Simulation summary

Formula & Space group & Case & Method & Remark & Result \\
\hline
PtCu$_{5}$ & #65 & - & r²SCAN & - & density of states within about 0.2 eV of the Fermi energy 0.292 states/eV per atom \\
Cr$_{2}$PCl & #160 & at the lattice parameters of Mg$_{2}$PCl & LDA & doubtful: it relaxed to a cell whose proportions differ from the given one's by over 8% & density of states within about 0.2 eV of the Fermi energy 0.446 states/eV per atom; mean carrier speed at the Fermi energy 2.311 10⁵ m/s; spin polarization P close to the Fermi level 90.76 %; highest spin magnetic moment among all atomic sites 3.992 μB \\
InAlGe & P63/mmc & - & r²SCAN & doubtful & density of states within about 0.2 eV of the Fermi energy 0.399 states/eV per atom \\
AlSb & #63 & - & GGA-PBE & - & density of states within about 0.2 eV of the Fermi energy 0.402 states/eV per atom \\
ZrHf$_{3}$Si$_{4}$ & #6 & - & GGA-PBEsol & - & density of states within about 0.2 eV of the Fermi energy 0.235 states/eV per atom \\
SnGe3 & P-4m2 & +2% biaxial strain in the (110) plane, other dimensions held & r²SCAN & - & density of states within about 0.2 eV of the Fermi energy 0.038 states/eV per atom; strain energy per atom 8.866 meV per atom; mean in-plane stress σ$_{∥}$ (positive = tensile) 2.651 GPa \\
Fe7Co & C2/m & +1.5% uniaxial strain along [001] & GGA-PBE & - & density of states within about 0.2 eV of the Fermi energy 0.779 states/eV per atom; spin polarization P close to the Fermi level 24.85 %; highest spin magnetic moment among all atomic sites 2.468 μB; strain energy per atom 1.581 meV per atom; uniaxial stress (+ tensile, − compressive) 3.341 GPa \\
Mn$_{5}$FeGe$_{2}$ & #38 & +4.5% shear, axes [100] and [010] & LDA & - & density of states within about 0.2 eV of the Fermi energy 1.191 states/eV per atom; spin polarization P close to the Fermi level 35.84 %; highest spin magnetic moment among all atomic sites 1.443 μB; strain energy per atom 5.476 meV per atom; stress in shear 3.408 GPa \\
Ti2TaNbN4 & R3m & +1.6% biaxial strain in the (0001) plane & r²SCAN & - & density of states within about 0.2 eV of the Fermi energy 0.429 states/eV per atom; strain energy per atom 6.613 meV per atom; mean in-plane stress σ$_{∥}$ (positive = tensile) 6.699 GPa \\
CuCd$_{4}$As$_{3}$ & #187 & - & GGA-PBEsol & - & density of states within about 0.2 eV of the Fermi energy 0.336 states/eV per atom \\
Mg$_{6}$Zn$_{2}$CN & #123 & - & r²SCAN & - & density of states within about 0.2 eV of the Fermi energy 0.320 states/eV per atom \\
TiWCo6 & P4/mmm & +2.25% biaxial strain in the (001) plane, other dimensions held & LDA & - & density of states within about 0.2 eV of the Fermi energy 1.110 states/eV per atom \\